Computed values

| compound | symmetry | method | effective mass of electrons [mₑ] |
|---|---|---|---|
| SrCaPbTiO6 | I-4 | DFT-PBEsol | 0.41 |